DFT results

Formula; Space group; System; Method; Ionization energy [eV]
SnGeSi4; #156; (11-20)-oriented surface, hydrogen-terminated film, 6.1 Å thick; SCAN; 4.98